Computed values

| formula | system | functional | remark | lower limit of log_10[R_uptake(Cu(111))/R_uptake(SiO₂)] at 150 °C | upper limit of the common logarithm of the uptake rate on Cu(111) divided by that on SiO₂, 150 °C |
|---|---|---|---|---|---|
| clean Cu(111) compared with amorphous SiO₂ with an OH density of 4.1 nm⁻² | initial uptake of Hf(NO3)4 after the inhibitor aniline (100 Pa; a full layer wherever it stays), gas-phase precursor at a pressure of 10 Pa | transition-state theory on optB88-vdW//r²SCAN+rVV10 (no better than guessing on published processes) | r2SCAN+rVV10 missed its lab check on sticking probabilities; first steps on ideal surfaces, not a film's selectivity; one patch of a glass that a learned potential made; the limits are for a further step that takes 1 s or no time; the slab has a lower form; this approach missed its lab check on selectivity; uptake on Cu(111) is rough | 0.0 | 1.5 |